Simulation summary

At the PBEsol level, B3Sb2As (P3m1, no. 156) shows a directional harmonic mean hole mass ⟨1/mh*⟩⁻¹ of 0.217 mₑ.

At the HSE06 level, LaBi3Mo4N12 (C2, no. 5) shows a theoretical density of 6.602 g/cm³, an average nearest-neighbor distance ⟨dNN⟩ of 1.909 Å, a lattice parameter along the a axis of 10.97 Å, a b-axis length of 10.20 Å, a c-axis lattice parameter of 6.228 Å and a lattice parameter β (conventional cell) of 107.9 degrees.